Relaxed structures from a DFT study of the etch step *Zn + *OH + HBr(g) → *Zn-Br + H2O(g) (HBr turning OH into H2O, with its Br going to Zn) on amorphous InGaZnO4 with 6.9 OH per nm²

They can include metastable forms and reference structures, such as a clean host or a free molecule. Learned potentials proposed many of the starting structures, and made any amorphous part.

A slab (BrGa12H13In12O54Zn12), relaxed in r2SCAN+rVV10 with the first 49 atoms held:
104
Lattice="10.829 0 0 0.3179 10.7511 0 0 0 27.5" pbc="T T F"
H 6.159 1.301 6.038
H 9.985 6.903 6
O 6.706 1.677 6.732
H 1.831 8.44 6.737
O 10.09 6.826 6.95
O 8.868 9.608 7.05
H 6.772 5.285 7.134
O 2.513 8.651 7.381
H 3.297 10.146 7.561
Zn 3.717 7.121 7.902
Zn 6.086 3.032 8.03
O 6.423 4.947 7.963
O 2.601 5.678 8.016
In 7.698 0.346 8.124
Zn 0.766 6.134 8.088
Ga 9.493 8.29 8.071
O 3.888 10.652 8.162
O 5.386 7.717 8.442
O 4.489 2.702 9.114
O 0.259 7.92 9.051
O 1.716 3.176 9.243
Zn 1.709 9.127 9.236
Ga 4.83 9.322 9.173
O 7.258 2.042 9.269
In 2.622 1.39 9.402
H 9.552 5.044 9.396
O 10.501 5.272 9.447
O 6.345 10.305 9.376
O 8.415 7.617 9.45
In 3.377 4.463 9.578
In 6.727 6.307 9.645
O 9.246 10.389 9.787
O 0.994 0.127 9.881
O 3.435 8.629 10.243
In 5.629 1.426 10.6
O 8.09 4.944 10.619
O 4.987 5.459 10.582
Ga 10.218 0.599 10.681
O 9.913 2.411 10.734
Zn 8.079 2.971 10.749
In 10.23 7.105 10.838
In 7.68 9.351 10.783
In 0.573 3.853 10.89
O 3.678 0.929 11.12
O 2.184 5.177 11.183
Zn 4.381 7.154 11.381
O 6.287 7.765 11.385
O 6.467 2.804 11.964
Zn 2.419 8.977 11.968
O 0.578 8.498 11.882
O 6.574 0.076 11.959
O 1.541 2.354 12.11
O 10.399 5.528 12.208
Zn 5.679 4.584 12.289
Ga 8.676 4.974 12.435
O 8.795 8.324 12.396
O 9.988 0.338 12.523
Ga 2.896 1.203 12.865
O 3.308 7.327 12.918
Ga 7.171 7.558 13.118
Ga 10.288 9.332 13.082
O 8.897 3.276 13.166
O 7.178 5.72 13.203
In 2.297 5.428 13.263
In 10.753 2.178 13.434
O 3.01 10.105 13.367
In 6.537 1.264 13.578
O 4.247 4.602 13.645
O 4.447 1.647 13.878
Zn 4.148 8.651 14.08
O 6.03 8.569 14.161
O 1.659 1.381 14.464
O 0.961 4.079 14.502
O 1.183 6.633 14.702
Ga 4.725 3.243 14.757
O 10.831 9.626 14.829
O 7.502 0.05 14.971
O 6.585 2.934 15.008
Ga 8.38 3.331 14.969
H 1.743 7.235 15.219
O 8.376 7.855 15.192
Zn 1.84 10.353 15.178
O 9.745 2.133 15.428
O 9.092 4.924 15.453
Ga 7.127 9.198 15.513
Ga 10.97 5.368 15.685
Zn 9.25 0.349 15.779
In 1.488 2.632 16.087
Zn 10.231 8.416 16.204
O 3.615 3.203 16.269
Ga 8.404 6.386 16.353
Br 3.204 8.643 16.375
H 3.74 3.945 16.872
O 10.208 6.676 16.884
O 1.257 0.765 16.981
O 0.948 4.37 17.144
O 6.958 6.081 17.342
O 6.702 9.068 17.271
O 9.713 9.956 17.329
H 5.896 9.53 17.522
H 6.582 6.944 17.569
H 0.628 0.557 17.68
H 8.88 9.818 17.799
H 0.494 4.459 17.987
